Computed values

[PET-OMAD-S (machine-learned potential)] CdLiRbSe2 in #119: Hill shear modulus = 13.06 GPa, Young's modulus (Voigt–Reuss–Hill average) = 33.15 GPa, elastic modulus C11 = 55.82 GPa, elastic modulus C12 = 9.62 GPa, elastic modulus C13 = 12.72 GPa, elastic modulus C33 = 36.42 GPa